First-principles data

[mBEEF] Ba3Zn2Sn2 (C2/m, No. 12): density of states within about 0.4 eV of the Fermi level = 0.569 states/eV per atom
[DFT-PBEsol] Al8C3N4 (R-3m, No. 166), F on the N site (site 2 of 2), on 1 of 12 sublattice sites: density of states within about 0.4 eV of the Fermi level = 0.092 states/eV per atom